At the HISS level, an As dangling bond (backed by one Al, one Ga and one In) with added Br near the interface of Al2O3 on As-terminated In0.5Ga0.5As(001) (0.8 Å into the In0.5Ga0.5As from interface 2, the lower As-terminated (001) face of In0.5Ga0.5As against Al2O3) (remark: one site in one model; one charge is only metastable; a lower structure may be missing; the passivant doesn't stay bonded at the defect; includes a wider rearrangement of the stack; the defect moves or rebonds away from this site; the same calculation in HSE06 missed its lab check) shows a -1/-2 trap level above the In0.5Ga0.5As valence band edge of 1.09 eV. According to DFT (r2SCAN), B on C's site next to Be on Si's site in 4H-SiC [P63mc] (in its lowest form at each charge) (remark: the pair may not be bound; one charge would lose its carrier to a band; not checked against measurements) has an E(3-/2-) - E_VBM of 2.69 eV, a dε(-2/-3)/dP, referenced to the VBM of 4 meV/GPa and a pressure coefficient of the depth of the (-2/-3) charge transition level below the conduction band edge of -2 meV/GPa. According to DFT (PBEsol), diffusion of the pair of substitutional Cl and a vacancy on N sites along the (10-12) twin boundary in WC-type TaN (remark: not checked against measurements; not relaxed in its magnetic state) has a segregation energy relative to the same defect in bulk TaN (negative = favourable) of -4.35 eV. At the r2SCAN on HSE06 geometries level, a Ti atom occupying an Al lattice site adjacent to a S atom occupying a N lattice site (TiAl–SN) in AlN (charge +1, spin 1/2, about Cs symmetry, nucleus: Al with 3 N at 1.85 to 1.86 Å and 1 S at 2.21 Å, 3.79 Å from the atom with the most spin, mean of 2 alike) shows a ²⁷Al CQ of 11.3 MHz and a local spin population from Voronoi analysis of 0.008 electrons. According to r2SCAN-D4//ωB97X-D3(BJ), the gas-phase ion-pair formation e⁻ + Mg(EtCp)(OH) → Mg(OH)⁺ + EtCp⁻ + e⁻ (remark: not checked against measurements) has a 0 K thermochemical threshold energy of 9.16 eV. At the DFT (r2SCAN) level, N replacing O, plus added H, near the interface of an amorphous Al2O3 layer on amorphous InGaZnO4 (6.6 Å into the amorphous InGaZnO4 from interface 2) (remark: one site in one model; includes a wider rearrangement of the stack; the passivant doesn't stay bonded at the defect; not checked against measurements) shows an E_bind (> 0 if bound) relative to interstitial H 4.7 Å into amorphous InGaZnO4, EF at CBM (a-InGaZnO4) of 0.11 eV. At the r2SCAN+rVV10 level, MgO in the rock-salt structure with Zn occupying 4 of the 16 Mg sites in the cell (one quasi-random cell, stress-free, space group Fmm2, pseudocubic axes a ≤ b ≤ c) (remark: not checked against measurements) shows a unit-cell dimension a of 4.205 Å, a unit-cell dimension b of 4.206 Å, a unit cell parameter c of 4.206 Å and a cell volume divided by the number of formula units of 18.60 Å^3. According to ωB97M-V/SMD//B3LYP-D4, aq. H2O2 oxidation of SiH2(GeH3)-GeH3 (Si-Ge bond, SiGe cluster model) (4 further explicit waters, etchant at 1 mol/L, one-step oxidation) (remark: this method missed its lab check; the change with temperature is unreliable; ωB97M-V's barriers for Ge and SiGe are far above those from measured etch rates) has a ΔG‡ at 80 °C (maximum rise in G from the reactants or any prior minimum) of 139.0 kJ/mol and a log10 k (Eyring, per bond, k in s⁻¹, 80 °C, 1 M etchant) of -7.7. At the optB88-vdW//rev-vdW-DF2 level, the dissociation of adsorbed Al(C2H5)3 into adsorbed Al(C2H5)2 and C2H5 on Al-terminated Al3Ta(110) with 5.7 preadsorbed Br atoms per nm² (1.4 nm² cell) (remark: the same calculation in rev-vdW-DF2 missed its lab check on clean surfaces' barriers; the barrier may be far too high, as the path may not begin at the reactant's lowest pose; the layer rearranges into a higher form than its reference, and a lower one may exist; only an estimate, as no saddle converged; it binds differently on the clean surface; the clean surface's value is doubtful) shows a ΔETS relative to the clean surface (gas-phase reference for both) of 0.35 eV. At the hybrid DFT (HSE06) level, an Al vacancy near the pseudomorphic Al0.5Ga0.5N/GaN(0001) interface (4.1 Å into the Al0.5Ga0.5N from interface 1, the Ga face, (0001), of GaN against Al0.5Ga0.5N, at a site bonded to 4 N) (remark: one site in one model; the defect moves or rebonds away from this site) shows a net spin magnetic moment in charge state +4 of 1 μ_B, a shortest N···N separation across the vacancy, charge state +4 of 1.26 Å and a peak single-atom spin from Hirshfeld population analysis, on N, in the +4 charge state of 0.75 μ_B. According to optB88-vdW//rev-vdW-DF2, the reaction Al(CH3O)(CH3)* → Al(CH3O)* + CH3* on Al-terminated D023-ZrAl3(110) (remark: this method puts whole depositions too far uphill) has a ΔE of reaction with adsorbates at infinite separation of 0.78 eV. At the rev-vdW-DF2 level, the band of the O-H stretch of hydrogen-bonded OH bonded to Sn (one mode per cell) at the reacting site after the step O-SnMe3* + H2O → O-SnMe2(OH)* + CH4 (earlier: SnMe4 binds at O-H and loses Me as CH4) on amorphous InGaZnO4 with a surface OH density of 6.9 nm⁻² (1.2 nm² cell) (remark: such values missed their lab check in r2SCAN+rVV10; one small patch, and a learned potential made the glass; the product may have lower forms) shows a harmonic normal-mode frequency of 3242 cm⁻¹. At the DFT (r2SCAN) level, a Ga atom (bonded to 5 O at 1.85 to 2.04 Å) in amorphous In-Ga mixed oxide with a molar In-to-Ga ratio of 1:2 (defect-free, quenched sample 6) (remark: such values missed their lab check; a learned potential made the glass) shows a C_Q(⁷¹Ga) of 12.6 MHz and an asymmetry parameter of the nuclear quadrupole interaction of 0.88. At the harmonic transition-state theory on optB88-vdW//rev-vdW-DF2 level, the reaction Ni(iPr-amd)* → Ni(CH3CH(CH3)NC(CH3)NC(CH3)CH3)* + H* on Al-terminated Ni2Al3(10-11) (iPr-amd: N,N'-diisopropylacetamidinate) (remark: the same calculation in rev-vdW-DF2 missed its lab check on barriers; the barrier may be too low, as DFT didn't follow the whole path) shows a log10 of the forward rate constant in s⁻¹ at 200 °C of -3.2, a log10 of the forward rate constant in s⁻¹ at 300 °C of -0.5, a log10 of the forward rate constant in s⁻¹ at 400 °C of 1.4 and a log₁₀(k_−1/s⁻¹), reverse step, per site with θ = 1 for each reacting adsorbate, T = 300 °C of -3.9. At the TASK level, (N_O + F) near the a-SiO2/a-InGaZnO4 interface (model 2) (1.5 Å into the amorphous InGaZnO4 from interface 1) (remark: one site in one model; shallow levels aren't counted; includes a wider rearrangement of the stack; a more oxidized form may be more stable; its depth differs with its charge) shows a stable charge state at the a-InGaZnO4 VBM of 4 e and an equilibrium charge state at EF = EC in a-InGaZnO4 of -2 e. At the BEEF-vdW on rescaled rev-vdW-DF2 geometries level, one Ir dopant at a first-layer Rh lattice site of the Rh(110) slab (remark: the same calculation in rev-vdW-DF2 missed its lab check on pure metals) shows a ΔE_sub (Ir from Ir(s), Rh to Rh(s)) of 0.29 eV and a segregation energy E_seg with respect to the same type of site at a depth of 5.2 Å (negative if this site is favoured) of 0.33 eV. According to DFT (PBEsol), polar orthorhombic (Pca21) ZrO2 with Zn on 3.12% of the cation sites and compensating vacancies on 1.56% of the O sites ((001) film at 0% biaxial strain, one quasi-random Zr31ZnO63 cell, lowest unconstrained path found for polarization reversal in 32 formula units) (remark: not checked against measurements) has a ferroelectric switching barrier of 26.4 meV per formula unit. At the r2SCAN+rVV10 level, the etch step (*F)2(*O)(*OH)2AlF → the surface without it + AlF3(g) (AlF3 leaving; once the site has reacted with 3 HF) on bare (1-102) surface of α-Al2O3 (1.22 nm² cell) (remark: it's only for a move to another site; the saddle may be that of another motion) shows a zero-point energy correction to the activation energy of -0.02 eV. According to DFT (r2SCAN), vacancy-mediated Y diffusion in Ru [P63/mmc, no. 194] (on Ru's site, paired with a vacancy of Ru) has a Bader charge of Y in the lowest-energy configuration of 1.51 e, a m_Y, lowest-energy state of 0 μ_B, a defect relaxation volume in the ground state of 5.1 Å^3 and a closest Y-Ru contact in the lowest-energy structure of 2.61 Å. According to HSE06 at r2SCAN's lattice, C on O's site next to La on Zr's site in monoclinic ZrO2 [P21/c] (charge 0, at a 4-fold site of O, C1 symmetry, local vibrational mode: the 2nd highest of 2, an asymmetric Zr-C-Zr stretch) (remark: its lab check passed, but had no case like this; may lie within the host's longitudinal optical band) has a mode frequency (harmonic) of 818 cm⁻¹. According to DFT (r2SCAN), Si2N2O [Cmc21] (sinoite structure, axes c < b < a, in shear on (001) along [010], other stresses relaxed) has a linear-elastic shear modulus of 146 GPa. At the hybrid DFT (HSE06) level, a Mg atom occupying a Ga lattice site adjacent to a Cd atom occupying a Ga lattice site (MgGa–CdGa) in GaN (charge -1, spin 1/2, about Cs symmetry, nucleus: N with 3 Ga at 1.90 to 1.93 Å and 1 Cd at 2.15 Å, 3.49 Å from the atom with the most spin, mean of 2 alike) shows an atomic p spin population ρp (PAW sphere) of 0.043 electrons. According to HSE06-D3(BJ)//r2SCAN+rVV10, the etch step (*Ge)3GeBr + Br(g) → (*Ge)2GeBr2 + *Ge• (Br• breaking the Ge-Ge back bond) on Ge(111) with a full layer of H, one on each top Ge atom (1.25 nm² cell) (remark: this method missed its lab check on barriers; a barrierless path may exist; its electronic state is in doubt; semilocal DFT tends to lower or remove radicals' barriers; the products lie above the transition state; the saddle covers only part of the step; the saddle may be that of another motion; without the halogen atom's spin-orbit coupling) has an ETS − E_separated reactants of -0.60 eV. According to rev-vdW-DF2, tantalum ad-atom on a single freestanding sheet of 2H-phase MoS2 (remark: the same atoms are lower as another defect; not checked against measurements) has an E_f(q = 0), μ_Ta = μ(bcc Ta) of 4.81 eV. At the hybrid DFT (HSE06) level, a vacant O site adjacent to an Al atom occupying a Ge lattice site (VO–AlGe) in alpha-quartz GeO2 [P3121, no. 152] (in its lowest form at each charge) (remark: not checked against measurements) shows a V_rel (q = 0) of 3.3 Å^3. At the r2SCAN+rVV10 level, a free-standing (100) film of 6 cation layers cut from polar orthorhombic (Pca21) Hf0.5Zr0.5O2 (polar axis c, Hf and Zr in alternate planes, 1×2 cell, bare, doped with 1 Mg for Hf and 1 O vacancy per 51 Å² cell, dopants in the second cation layer at the face with the lower vacuum level before doping) (remark: this method missed its lab check; the doped film is only metastable with the dopants in the middle; includes a rearrangement of a face with the dopants in the middle) shows a Mg segregation energy relative to the central layer of the film, negative for favorable segregation of -0.583 eV per Mg. According to rev-vdW-DF2, H2(ads) → 2 H(ads) on acac-covered Mo(110) (2.3 ligands nm⁻²) (1.75 nm² cell, acac: acetylacetonate) (remark: this method missed its lab check on clean surfaces' barriers; the layer has a lower arrangement that the search missed) has a transition-state energy relative to the adsorbed reactant of 0.06 eV, an Ea,rev (from separately adsorbed products) of 1.00 eV and an energy of the activated complex relative to the reactant in the gas phase of -0.33 eV. According to rev-vdW-DF2, the band of the rock of CH3 bonded to N (mixed with the antisymmetric N-C stretch of CH3 bonded to N; the 4th highest in wavenumber of 4 such; one mode per cell) at the reacting site after the step SiMe3(NMe2) → SiMe3* + NMe2* on bare α-quartz SiO2(0001), closed by siloxane bridges (1.4 nm² cell) (remark: such values missed their lab check in r2SCAN+rVV10; the product may have lower forms) has a harmonic normal-mode frequency of 1049 cm⁻¹. At the r2SCAN ΔSCF on r2SCAN+rVV10 geometries level, an S atom (bonded to H and C, and to Hf of the surface; accepting an H bond from O) of intact adsorbed EtSH on (001)-oriented monoclinic HfO2 after surface hydroxylation (7.6 × 10¹⁴ OH/cm² in bridging sites) (coverage 0.95 per nm²) (remark: not checked against measurements) shows a binding-energy shift ΔEb of the S 2p3/2 photoelectron peak from that of S bound to H and C in gas-phase EtSH of -0.17 eV, an initial-state part of the S 2p3/2 shift (relative to S bonded to H and C in gaseous EtSH) of 1.31 eV and a final-state (screening) part of the S 2p3/2 shift (relative to S bonded to H and C in gaseous EtSH) of -1.48 eV. According to rev-vdW-DF2, the reaction cyclo[CH(CH3)CH2CH2CH2CH2]* → cyclo[C(CH3)CH2CH2CH2CH2]* + H* on Ir(100) (remark: not checked against measurements) has a ΔE of reaction with adsorbates at infinite separation of -0.26 eV. According to r2SCAN+rVV10, the band of the antisymmetric deformation of CH3 bonded to C (mixed with the scissor of CH2 bonded to C and N; 2 modes per cell) at the reacting site after the step N-Hf(NH2)(NEtMe)2* + NH3 → N-Hf(NH2)2(NEtMe)* + HNEtMe (earlier: Hf(NEtMe)4 binds at N-H and loses NEtMe as HNEtMe, then NH3 replaces the grafted group's NEtMe with NH2, releasing HNEtMe) on β-Si3N4(0001) (NH2: 6.0 nm⁻², NH: 6.0 nm⁻²) (1.5 nm² cell) (remark: the product may have lower forms) has a portion of the band attributable to the stated motion of 71 %. At the HSE06 on r2SCAN geometries level, an In atom (bonded to 5 O and 1 H; to 5 O without the defect; 2.08 Å from the defect) at an O vacancy with one H 3.4 Å away (charge -1; as H on metal; the missing O was bonded to 3 In and 1 Zn; the metals nearest to the vacant site are Zn at 1.6 Å, In at 1.9 Å, In at 1.9 Å, In at 2.8 Å and In at 3.4 Å) in amorphous In-Zn oxide (In:Zn = 1:1) (remark: such values missed their lab check, which had only other elements; a learned potential made the glass; it may ionize in a larger cell; metals trap two of the electrons, and in HSE06 such forms are almost never as stable as charge +1) shows a ¹¹⁵In NQCC (C_Q) of -158 MHz.